First-principles data

1. LaPtTe (lanthanum platinum telluride) (space group Pnma, no. 62): r2SCAN+rVV10 energy of formation -1.22 eV per atom
2. Ca3Ni7Si2 (calcium nickel silicide) (space group R-3m, no. 166): r2SCAN energy of formation -0.38 eV per atom
3. CrB-type strontium monogermanide (010): PBE work function 2.01 eV
4. KGdTe2 (space group R-3m): r2SCAN+rVV10 density 5.28 g/cm³, energy above competing phases -157 meV/atom, cohesive energy 4.19 eV/atom